With rev-vdW-DF2, we obtain for a Te dopant on a P site (Te_P) in Y6SbP2S3 (C2/m) (25% Te doping) an electronic density of states near the Fermi level (within about 0.4 eV) of 0.360 states/eV per atom.
With r2SCAN meta-GGA, we obtain for ordered ZnSe0.25S0.75 (Cm) an isotropic shear modulus μ (Hill approximation) of 34.28 GPa, an E_VRH of 89.35 GPa, a VRH Poisson's ratio of 0.303, a polycrystalline longitudinal elastic wave velocity vl of 5.201 km/s, a transverse acoustic velocity vT in polycrystalline form of 2.763 km/s and a θD from the mean sound velocity of 337.6 K.
Calculations on Al substituting for B in YMn2B2 (I4/mmm) (1 in 10) with r2SCAN meta-GGA yield an electronic density of states near the Fermi level (within about 0.4 eV) of 0.481 states/eV per atom, a spin polarization near the Fermi level of -19.19 %, a total spin moment ms of the cell of 21.38 μB and a largest local spin magnetic moment μ_spin of 2.321 μB.
With WC, we obtain for a neutral Si vacancy (V_Si) (site 2 of 3) in Ca2Rh3AlSi4 (P-4m2) (30-site supercell) an electronic density of states near the Fermi level (within about 0.4 eV) of 0.510 states/eV per atom.
With DFT (PBEsol), we obtain for the (100) surface of Hf3RhCo2 (Cmmm) (9.0 Å film) a vacuum work function of 3.96 eV.
Calculations on Ba2AuP (Fm-3m) with r2SCAN+D3(BJ)-ATM+SOC yield a formation enthalpy of -1.05 eV/atom.
With r2SCAN+D3(BJ), we obtain for a 2D form of ScIn2Se4 (R-3m) (2 layers thick) a mean nearest-neighbour distance of 2.639 Å, a thickness excluding van der Waals radii of 24.15 Å and a mean interlayer spacing ⟨d⟩ of 13.61 Å.
Calculations on Br substituting for S in 2H-NbS2 (P63/mmc) (6.25% Br) with r2SCAN+rVV10 yield a lattice parameter a of 3.345 Å, a unit-cell edge length c of 12.19 Å, an average distance from the dopant site to its 3 nearest neighbors of 2.701 Å and a change in average atomic volume of 1.665 %.
Calculations on the (100) surface of Zr2N2O (C2/m) (15.6 Å film) with SCAN+rVV10 yield an ionization potential of 3.95 eV.
Calculations on the (11-20) RbCrSe2 surface (R-3m) (thickness t = 3.8 Å) with DFT (PBEsol) yield a magnetic moment per atom of 0.75 μB per atom.
Calculations on Se substituting for S in RaS2 (C2/c) (1 in 16) with HSE06 hybrid DFT yield a calculated widest band gap in the vicinity of the Fermi level of 2.641 eV and a calculated HOMO-LUMO energy gap ΔEHL of 2.641 eV.
Calculations on a sheet of Y2CBr2 (R-3m) (1 layer) with r2SCAN+D3(BJ)-ATM yield a cleavage energy Ecl of 0.20 J m⁻².